Relaxed structures from a DFT study of the reaction As2(g) → As2* (adsorption of a growth species) on clean AlSb(110)

They can include metastable forms and reference structures, such as a clean host or a free molecule. Learned potentials proposed many of the starting structures, and made any amorphous part.

A slab (Al30H12Sb30), relaxed in r2SCAN+rVV10 with the first 24 atoms held:
72
Lattice="13.0637 0 0 0 12.3166 0 0 0 25" pbc="T T F"
H 2.177 3.626 6
H 6.532 3.626 6
H 10.886 3.626 6
H 2.177 9.784 6
H 6.532 9.784 6
H 10.886 9.784 6
H 0 0.912 6.114
H 4.355 0.912 6.114
H 8.709 0.912 6.114
H 0 7.071 6.114
H 4.355 7.071 6.114
H 8.709 7.071 6.114
Al 0 0 7.404
Al 4.355 0 7.404
Al 8.709 0 7.404
Sb 2.177 4.619 7.404
Sb 6.532 4.619 7.404
Sb 10.886 4.619 7.404
Al 0 6.158 7.404
Al 4.355 6.158 7.404
Al 8.709 6.158 7.404
Sb 2.177 10.777 7.404
Sb 6.532 10.777 7.404
Sb 10.886 10.777 7.404
Al 2.177 3.003 9.549
Al 6.532 3.003 9.549
Al 10.886 3.003 9.549
Al 2.177 9.161 9.549
Al 6.532 9.161 9.549
Al 10.886 9.161 9.549
Sb 0 1.465 9.605
Sb 4.354 1.465 9.605
Sb 8.709 1.465 9.605
Sb 0 7.623 9.605
Sb 4.354 7.623 9.605
Sb 8.709 7.623 9.605
Sb 2.177 4.521 11.759
Sb 6.532 4.521 11.759
Sb 10.886 4.521 11.759
Al 0 6.073 11.753
Al 4.354 6.073 11.753
Al 8.709 6.073 11.753
Sb 2.177 10.679 11.759
Sb 6.532 10.679 11.759
Sb 10.886 10.679 11.759
Al 0 12.231 11.753
Al 4.355 12.231 11.753
Al 8.709 12.231 11.753
Sb 0 1.488 13.918
Sb 4.355 1.488 13.918
Sb 8.709 1.488 13.918
Sb 0 7.646 13.918
Sb 4.354 7.646 13.918
Sb 8.709 7.646 13.918
Al 2.177 3.039 14.012
Al 6.532 3.039 14.013
Al 10.886 3.039 14.013
Al 2.177 9.197 14.013
Al 6.532 9.197 14.013
Al 10.886 9.197 14.012
Al 0 5.609 15.584
Al 4.356 5.609 15.584
Al 8.708 5.609 15.584
Al -0.001 11.767 15.584
Al 4.355 11.767 15.584
Al 8.709 11.767 15.584
Sb 2.178 4.335 16.362
Sb 6.532 4.332 16.364
Sb 10.886 4.334 16.363
Sb 2.177 10.493 16.363
Sb 6.532 10.492 16.363
Sb 10.886 10.491 16.364

A slab (Al30As2H12Sb30), relaxed in r2SCAN+rVV10 with the first 24 atoms held:
74
Lattice="13.0637 0 0 0 12.3166 0 0 0 25" pbc="T T F"
H 2.177 3.626 6
H 6.532 3.626 6
H 10.886 3.626 6
H 2.177 9.784 6
H 6.532 9.784 6
H 10.886 9.784 6
H 0 0.912 6.114
H 4.355 0.912 6.114
H 8.709 0.912 6.114
H 0 7.071 6.114
H 4.355 7.071 6.114
H 8.709 7.071 6.114
Al 0 0 7.404
Al 4.355 0 7.404
Al 8.709 0 7.404
Sb 2.177 4.619 7.404
Sb 6.532 4.619 7.404
Sb 10.886 4.619 7.404
Al 0 6.158 7.404
Al 4.355 6.158 7.404
Al 8.709 6.158 7.404
Sb 2.177 10.777 7.404
Sb 6.532 10.777 7.404
Sb 10.886 10.777 7.404
Al 2.166 2.976 9.506
Al 6.539 2.983 9.538
Al 2.168 9.157 9.547
Al 6.552 9.171 9.548
Sb 8.718 1.443 9.621
Sb 4.351 1.457 9.586
Al 10.881 3.001 9.562
Sb 8.715 7.628 9.603
Sb 13.044 7.641 9.595
Sb 4.37 7.654 9.582
Al 10.882 9.181 9.559
Sb 13.055 1.431 9.674
Sb 2.171 4.644 11.586
Sb 6.533 4.51 11.739
Al 4.401 6.102 11.714
Al 13.015 6.098 11.74
Al 4.375 12.177 11.689
Sb 10.841 4.555 11.759
Al 8.66 6.119 11.777
Sb 2.201 10.619 11.79
Sb 10.893 10.629 11.819
Sb 6.554 10.661 11.769
Al 0.02 12.143 11.838
Al 8.727 12.215 11.784
Al 2.239 3.044 13.66
Sb 4.343 1.465 13.76
Sb 8.715 1.472 13.942
Sb 4.396 7.641 13.902
Sb 8.609 7.704 13.949
Sb 0.029 1.561 13.951
Al 6.519 2.998 13.969
Al 10.865 3.062 13.995
Sb 0.016 7.551 13.985
Al 2.185 9.14 14.056
Al 10.865 9.124 14.078
Al 6.459 9.369 14.148
Al 4.65 5.62 15.547
Al 13.016 5.465 15.622
Al 8.736 5.639 15.563
Al 8.565 11.789 15.68
Al 3.916 0.037 15.944
Sb 2.383 4.314 16.039
Al 13.055 11.604 16.086
Sb 6.655 4.222 16.387
Sb 10.831 4.27 16.412
Sb 2.235 10.308 16.395
Sb 10.718 10.406 16.387
Sb 6.234 10.82 16.414
As 0.263 1.62 16.694
As 2.561 1.922 17.291

A slab (Al30As2H12Sb30), relaxed in r2SCAN+rVV10 with the first 24 atoms held:
74
Lattice="13.0637 0 0 0 12.3166 0 0 0 25" pbc="T T F"
H 2.177 3.626 6
H 6.532 3.626 6
H 10.886 3.626 6
H 2.177 9.784 6
H 6.532 9.784 6
H 10.886 9.784 6
H 0 0.912 6.114
H 4.355 0.912 6.114
H 8.709 0.912 6.114
H 0 7.071 6.114
H 4.355 7.071 6.114
H 8.709 7.071 6.114
Al 0 0 7.404
Al 4.355 0 7.404
Al 8.709 0 7.404
Sb 2.177 4.619 7.404
Sb 6.532 4.619 7.404
Sb 10.886 4.619 7.404
Al 0 6.158 7.404
Al 4.355 6.158 7.404
Al 8.709 6.158 7.404
Sb 2.177 10.777 7.404
Sb 6.532 10.777 7.404
Sb 10.886 10.777 7.404
Al 2.168 3.002 9.549
Al 6.531 2.986 9.536
Al 6.538 9.151 9.522
Sb 0.004 1.452 9.615
Sb 4.344 1.47 9.603
Sb 8.723 1.473 9.608
Al 10.904 3.001 9.555
Sb 4.344 7.632 9.597
Sb 8.715 7.616 9.598
Sb 13.059 7.61 9.624
Al 2.161 9.168 9.556
Al 10.886 9.169 9.561
Sb 6.525 4.511 11.729
Al 4.338 6.039 11.708
Al 8.743 6.009 11.702
Sb 6.539 10.749 11.669
Sb 2.184 4.47 11.786
Sb 10.911 4.476 11.79
Al 0.013 6.045 11.775
Sb 2.156 10.7 11.77
Sb 10.88 10.706 11.776
Al 4.334 12.241 11.752
Al 8.72 12.297 11.799
Al 13.044 12.277 11.812
Al 6.587 9.101 13.741
Sb 4.39 7.601 13.84
Sb 8.737 7.578 13.801
Sb 0.031 7.625 13.93
Sb 4.357 1.404 13.99
Sb 13.012 1.537 14.007
Sb 8.668 1.567 14.009
Al 6.422 3.112 14.02
Al 10.889 9.15 13.977
Al 2.215 9.156 13.975
Al 2.182 3.02 14.085
Al 10.844 3.184 14.182
Al 4.331 11.618 15.619
Al 0.045 11.75 15.592
Al 8.876 11.756 15.563
Al 0.04 5.638 15.681
Al 4.367 5.861 15.822
Al 8.569 6.206 16.059
Sb 6.68 10.344 16.118
Sb 2.25 4.35 16.396
Sb 2.17 10.371 16.389
Sb 10.962 10.41 16.369
Sb 6.742 4.233 16.451
Sb 10.809 4.623 16.464
As 7.459 8.011 17.593
As 5.701 6.407 17.796

A slab (Al30As2H12Sb30), relaxed in r2SCAN+rVV10 with the first 24 atoms held:
74
Lattice="13.0637 0 0 0 12.3166 0 0 0 25" pbc="T T F"
H 2.177 3.626 6
H 6.532 3.626 6
H 10.886 3.626 6
H 2.177 9.784 6
H 6.532 9.784 6
H 10.886 9.784 6
H 0 0.912 6.114
H 4.355 0.912 6.114
H 8.709 0.912 6.114
H 0 7.071 6.114
H 4.355 7.071 6.114
H 8.709 7.071 6.114
Al 0 0 7.404
Al 4.355 0 7.404
Al 8.709 0 7.404
Sb 2.177 4.619 7.404
Sb 6.532 4.619 7.404
Sb 10.886 4.619 7.404
Al 0 6.158 7.404
Al 4.355 6.158 7.404
Al 8.709 6.158 7.404
Sb 2.177 10.777 7.404
Sb 6.532 10.777 7.404
Sb 10.886 10.777 7.404
Al 6.534 3.003 9.549
Al 6.532 9.147 9.526
Al 2.179 9.156 9.547
Sb 4.351 1.472 9.601
Sb 8.716 1.47 9.601
Sb 13.06 1.459 9.61
Al 2.167 3.004 9.553
Al 10.891 3.008 9.551
Sb -0.001 7.621 9.609
Sb 4.353 7.615 9.605
Sb 8.713 7.615 9.618
Al 10.888 9.16 9.552
Al 4.341 6.051 11.743
Sb 6.539 10.706 11.7
Al 4.343 12.237 11.746
Al 8.73 12.231 11.743
Sb 2.16 4.516 11.764
Sb 6.529 4.514 11.757
Sb 10.891 4.516 11.767
Al 8.712 6.06 11.772
Al 13.06 6.08 11.766
Sb 2.174 10.682 11.756
Sb 10.898 10.673 11.773
Al 0.007 12.244 11.774
Al 6.507 9.096 13.827
Sb 0.024 1.502 13.947
Sb 4.334 1.524 13.897
Sb 8.708 1.5 13.902
Sb 0.004 7.638 13.946
Sb 4.334 7.598 13.887
Al 10.901 3.045 14.032
Al 6.527 3.066 14.031
Sb 8.711 7.602 13.966
Al 2.193 9.181 13.993
Al 10.878 9.173 14.018
Al 2.179 3.121 14.077
Al 0.066 5.605 15.64
Al 4.147 11.835 15.566
Al 8.82 11.808 15.578
Al 13.042 11.77 15.598
Al 8.711 5.559 15.66
Al 4.437 5.981 15.982
Sb 6.472 10.627 16.039
Sb 6.54 4.28 16.388
Sb 10.933 4.328 16.379
Sb 2.274 4.416 16.412
Sb 2.118 10.429 16.396
Sb 10.893 10.448 16.403
As 5.353 7.041 18.026
As 6.617 8.869 18.106

A slab (Al30As2H12Sb30), relaxed in r2SCAN+rVV10 with the first 24 atoms held:
74
Lattice="13.0637 0 0 0 12.3166 0 0 0 25" pbc="T T F"
H 2.177 3.626 6
H 6.532 3.626 6
H 10.886 3.626 6
H 2.177 9.784 6
H 6.532 9.784 6
H 10.886 9.784 6
H 0 0.912 6.114
H 4.355 0.912 6.114
H 8.709 0.912 6.114
H 0 7.071 6.114
H 4.355 7.071 6.114
H 8.709 7.071 6.114
Al 0 0 7.404
Al 4.355 0 7.404
Al 8.709 0 7.404
Sb 2.177 4.619 7.404
Sb 6.532 4.619 7.404
Sb 10.886 4.619 7.404
Al 0 6.158 7.404
Al 4.355 6.158 7.404
Al 8.709 6.158 7.404
Sb 2.177 10.777 7.404
Sb 6.532 10.777 7.404
Sb 10.886 10.777 7.404
Al 6.53 3.002 9.548
Al 6.532 9.147 9.525
Al 10.885 9.157 9.547
Sb 0.004 1.459 9.61
Sb 4.348 1.47 9.601
Sb 8.713 1.472 9.601
Al 2.172 3.008 9.551
Al 10.896 3.005 9.553
Sb 0.001 7.621 9.609
Sb 4.35 7.615 9.618
Sb 8.711 7.615 9.605
Al 2.175 9.161 9.553
Al 8.723 6.052 11.744
Sb 6.525 10.706 11.699
Al 4.334 12.231 11.743
Al 8.721 12.236 11.746
Sb 2.172 4.515 11.767
Sb 6.535 4.515 11.756
Sb 10.903 4.515 11.765
Al 0.003 6.08 11.766
Al 4.351 6.06 11.772
Sb 2.166 10.674 11.774
Sb 10.89 10.681 11.756
Al 13.057 12.244 11.774
Al 6.556 9.095 13.825
Sb 4.356 1.5 13.902
Sb 8.73 1.522 13.898
Sb 13.039 1.502 13.947
Sb 8.73 7.598 13.888
Sb 13.06 7.637 13.946
Al 2.162 3.045 14.032
Al 6.538 3.066 14.028
Sb 4.353 7.602 13.966
Al 2.186 9.172 14.018
Al 10.872 9.181 13.993
Al 10.883 3.12 14.077
Al 12.996 5.605 15.641
Al 0.022 11.77 15.598
Al 4.243 11.807 15.576
Al 8.917 11.834 15.568
Al 4.352 5.559 15.661
Al 8.627 5.984 15.984
Sb 6.591 10.625 16.037
Sb 2.13 4.328 16.379
Sb 6.524 4.279 16.386
Sb 10.789 4.416 16.412
Sb 2.171 10.448 16.403
Sb 10.947 10.428 16.397
As 7.69 7.031 18.025
As 6.451 8.877 18.11

A slab (Al30As2H12Sb30), relaxed in r2SCAN+rVV10 with the first 24 atoms held:
74
Lattice="13.0637 0 0 0 12.3166 0 0 0 25" pbc="T T F"
H 2.177 3.626 6
H 6.532 3.626 6
H 10.886 3.626 6
H 2.177 9.784 6
H 6.532 9.784 6
H 10.886 9.784 6
H 0 0.912 6.114
H 4.355 0.912 6.114
H 8.709 0.912 6.114
H 0 7.071 6.114
H 4.355 7.071 6.114
H 8.709 7.071 6.114
Al 0 0 7.404
Al 4.355 0 7.404
Al 8.709 0 7.404
Sb 2.177 4.619 7.404
Sb 6.532 4.619 7.404
Sb 10.886 4.619 7.404
Al 0 6.158 7.404
Al 4.355 6.158 7.404
Al 8.709 6.158 7.404
Sb 2.177 10.777 7.404
Sb 6.532 10.777 7.404
Sb 10.886 10.777 7.404
Al 6.533 2.986 9.536
Al 10.895 3.002 9.549
Al 6.526 9.151 9.522
Sb 4.341 1.473 9.608
Sb 8.72 1.47 9.602
Sb 13.06 1.452 9.615
Al 2.16 3.001 9.555
Sb 0.004 7.61 9.624
Sb 4.349 7.616 9.598
Sb 8.72 7.631 9.597
Al 2.178 9.169 9.561
Al 10.902 9.168 9.556
Sb 6.539 4.511 11.73
Al 4.321 6.008 11.701
Al 8.726 6.038 11.708
Sb 6.525 10.751 11.668
Sb 2.152 4.476 11.79
Sb 10.88 4.47 11.786
Al 13.051 6.045 11.775
Sb 2.184 10.706 11.776
Sb 10.907 10.701 11.77
Al 8.73 12.242 11.751
Al 0.02 12.277 11.811
Al 4.343 12.297 11.798
Al 6.478 9.101 13.739
Sb 4.327 7.578 13.799
Sb 8.675 7.601 13.84
Sb 13.033 7.625 13.93
Sb 8.707 1.405 13.99
Sb 0.053 1.536 14.006
Sb 4.396 1.567 14.009
Al 6.641 3.112 14.02
Al 2.175 9.15 13.977
Al 10.85 9.156 13.975
Al 10.883 3.02 14.085
Al 2.219 3.184 14.181
Al 8.735 11.62 15.619
Al 13.02 11.75 15.592
Al 4.187 11.757 15.564
Al 13.026 5.638 15.68
Al 8.698 5.858 15.819
Al 4.497 6.2 16.054
Sb 6.385 10.346 16.115
Sb 10.816 4.351 16.395
Sb 2.103 10.41 16.37
Sb 10.894 10.371 16.39
Sb 6.328 4.233 16.454
Sb 2.256 4.621 16.464
As 5.605 8.009 17.585
As 7.368 6.411 17.795

A slab (Al30As2H12Sb30), relaxed in r2SCAN+rVV10 with the first 24 atoms held:
74
Lattice="13.0637 0 0 0 12.3166 0 0 0 25" pbc="T T F"
H 2.177 3.626 6
H 6.532 3.626 6
H 10.886 3.626 6
H 2.177 9.784 6
H 6.532 9.784 6
H 10.886 9.784 6
H 0 0.912 6.114
H 4.355 0.912 6.114
H 8.709 0.912 6.114
H 0 7.071 6.114
H 4.355 7.071 6.114
H 8.709 7.071 6.114
Al 0 0 7.404
Al 4.355 0 7.404
Al 8.709 0 7.404
Sb 2.177 4.619 7.404
Sb 6.532 4.619 7.404
Sb 10.886 4.619 7.404
Al 0 6.158 7.404
Al 4.355 6.158 7.404
Al 8.709 6.158 7.404
Sb 2.177 10.777 7.404
Sb 6.532 10.777 7.404
Sb 10.886 10.777 7.404
Al 2.177 3.004 9.55
Al 6.528 2.999 9.547
Al 10.889 3 9.547
Al 6.531 9.159 9.546
Al 10.887 9.16 9.546
Sb 0.003 1.462 9.607
Sb 4.35 1.462 9.607
Sb 8.709 1.465 9.606
Sb 0.001 7.622 9.61
Sb 4.352 7.622 9.61
Sb 8.709 7.624 9.595
Al 2.177 9.163 9.552
Al 8.709 6.061 11.725
Sb 2.177 4.516 11.764
Sb 6.528 4.52 11.75
Sb 10.889 4.521 11.752
Al 0.002 6.071 11.76
Al 4.352 6.07 11.76
Sb 2.175 10.678 11.769
Sb 6.529 10.685 11.751
Sb 10.888 10.685 11.752
Al -0.001 12.235 11.761
Al 4.352 12.234 11.76
Al 8.709 12.236 11.758
Sb 4.365 1.492 13.93
Sb 8.71 1.503 13.92
Sb 13.051 1.494 13.932
Sb 4.361 7.633 13.935
Sb 8.708 7.604 13.867
Sb 13.056 7.634 13.935
Al 2.176 3.032 14.018
Al 6.539 3.066 14.017
Al 10.878 3.071 14.02
Al 2.177 9.179 14.014
Al 6.558 9.169 13.977
Al 10.859 9.169 13.978
Al 4.354 5.598 15.616
Al 13.059 5.602 15.617
Al 0.015 11.758 15.58
Al 4.339 11.758 15.58
Al 8.712 11.77 15.57
Al 8.704 5.938 15.929
Sb 6.539 10.481 16.332
Sb 10.883 10.478 16.333
Sb 2.174 4.318 16.372
Sb 6.55 4.349 16.374
Sb 10.862 4.355 16.379
Sb 2.177 10.473 16.371
As 7.596 7.414 17.872
As 9.767 7.399 17.913

A slab (Al30As2H12Sb30), relaxed in r2SCAN+rVV10 with the first 24 atoms held:
74
Lattice="13.0637 0 0 0 12.3166 0 0 0 25" pbc="T T F"
H 2.177 3.626 6
H 6.532 3.626 6
H 10.886 3.626 6
H 2.177 9.784 6
H 6.532 9.784 6
H 10.886 9.784 6
H 0 0.912 6.114
H 4.355 0.912 6.114
H 8.709 0.912 6.114
H 0 7.071 6.114
H 4.355 7.071 6.114
H 8.709 7.071 6.114
Al 0 0 7.404
Al 4.355 0 7.404
Al 8.709 0 7.404
Sb 2.177 4.619 7.404
Sb 6.532 4.619 7.404
Sb 10.886 4.619 7.404
Al 0 6.158 7.404
Al 4.355 6.158 7.404
Al 8.709 6.158 7.404
Sb 2.177 10.777 7.404
Sb 6.532 10.777 7.404
Sb 10.886 10.777 7.404
Al 6.526 3.01 9.548
Al 10.891 3.008 9.548
Al 6.529 9.15 9.543
Al 10.878 9.149 9.54
Al 2.185 9.156 9.55
Sb 0.001 1.468 9.605
Sb 4.353 1.467 9.605
Sb 8.709 1.485 9.592
Al 2.178 3.008 9.553
Sb 0.003 7.619 9.607
Sb 4.352 7.604 9.623
Sb 8.706 7.611 9.608
Sb 6.556 10.696 11.73
Sb 10.852 10.685 11.73
Al 4.368 12.217 11.74
Al 13.042 12.198 11.725
Al 8.705 12.268 11.741
Sb 2.182 4.508 11.786
Sb 6.529 4.52 11.76
Sb 10.886 4.516 11.768
Al -0.001 6.063 11.754
Al 4.364 6.077 11.801
Al 8.705 6.07 11.764
Sb 2.177 10.683 11.756
Sb 4.412 1.438 13.928
Sb 12.996 1.398 13.919
Sb 8.688 1.496 13.932
Al 2.155 2.816 13.901
Sb 8.704 7.637 13.931
Sb 4.407 7.683 13.921
Sb 13.051 7.722 13.859
Al 10.876 3.034 14.022
Al 6.532 3.094 14.041
Al 2.226 9.206 14.011
Al 6.552 9.236 13.984
Al 10.852 9.224 13.987
Al 12.888 5.716 15.514
Al 8.659 5.605 15.619
Al 4.373 11.722 15.603
Al 13.057 11.696 15.606
Al 8.708 11.767 15.595
Sb 2.204 4.618 15.861
Al 4.438 6.073 16.029
Sb 10.856 4.33 16.387
Sb 6.491 4.361 16.388
Sb 2.19 10.457 16.389
Sb 6.555 10.463 16.379
Sb 10.864 10.453 16.374
As 3.935 6.614 18.399
As 2.453 4.927 18.522

A slab (Al30As2H12Sb30), relaxed in r2SCAN+rVV10 with the first 24 atoms held:
74
Lattice="13.0637 0 0 0 12.3166 0 0 0 25" pbc="T T F"
H 2.177 3.626 6
H 6.532 3.626 6
H 10.886 3.626 6
H 2.177 9.784 6
H 6.532 9.784 6
H 10.886 9.784 6
H 0 0.912 6.114
H 4.355 0.912 6.114
H 8.709 0.912 6.114
H 0 7.071 6.114
H 4.355 7.071 6.114
H 8.709 7.071 6.114
Al 0 0 7.404
Al 4.355 0 7.404
Al 8.709 0 7.404
Sb 2.177 4.619 7.404
Sb 6.532 4.619 7.404
Sb 10.886 4.619 7.404
Al 0 6.158 7.404
Al 4.355 6.158 7.404
Al 8.709 6.158 7.404
Sb 2.177 10.777 7.404
Sb 6.532 10.777 7.404
Sb 10.886 10.777 7.404
Al 6.527 3.007 9.548
Al 10.891 3.01 9.548
Al 6.54 9.149 9.54
Al 2.169 9.156 9.55
Al 10.889 9.15 9.543
Sb 0 1.467 9.605
Sb 4.353 1.467 9.605
Sb 8.709 1.485 9.592
Al 2.176 3.007 9.552
Sb 0.002 7.605 9.623
Sb 4.351 7.619 9.606
Sb 8.712 7.611 9.608
Sb 6.564 10.685 11.731
Sb 10.862 10.697 11.73
Al 4.374 12.199 11.726
Al 13.05 12.218 11.741
Al 8.711 12.268 11.74
Sb 2.171 4.508 11.785
Sb 6.532 4.515 11.767
Sb 10.888 4.519 11.761
Al 4.354 6.062 11.753
Al 8.712 6.07 11.764
Al 13.053 6.078 11.801
Sb 2.176 10.683 11.756
Sb 4.418 1.4 13.92
Sb 13.007 1.438 13.93
Sb 8.729 1.495 13.932
Al 2.198 2.824 13.907
Sb 8.714 7.636 13.931
Sb 4.366 7.72 13.858
Sb 13.009 7.682 13.92
Al 6.542 3.033 14.021
Al 10.886 3.092 14.041
Al 2.128 9.204 14.011
Al 6.566 9.222 13.987
Al 10.865 9.237 13.984
Al 4.532 5.715 15.516
Al 8.76 5.603 15.617
Al 4.359 11.696 15.605
Al 13.043 11.721 15.604
Al 8.708 11.766 15.594
Sb 2.154 4.622 15.869
Al 12.978 6.072 16.029
Sb 6.563 4.328 16.386
Sb 10.929 4.359 16.386
Sb 2.163 10.456 16.388
Sb 6.552 10.453 16.374
Sb 10.862 10.462 16.379
As 0.405 6.612 18.4
As 1.878 4.917 18.526
